{"compound": "wurtzite AlN", "space_group": "P63mc", "system": "As on Al's site, charge -1, 1 unpaired electron", "method": "HSE06", "remark": "from a small supercell, whose images affect the defect strongly", "As–N distance to the 2 nearest N neighbors [Å]": 1.94, "As–N bond-stretching stiffness for each of the 2 N atoms closest to As [eV/Å²]": 9.9, "distance between As and its 3rd closest N neighbor [Å]": 2.46, "As–N stretching force constant for the 3rd nearest N atom [eV/Å²]": 2.6, "distance between As and its 4th closest N neighbour [Å]": 2.57, "As–N stretching force constant for the 4th nearest N atom [eV/Å²]": 0.9}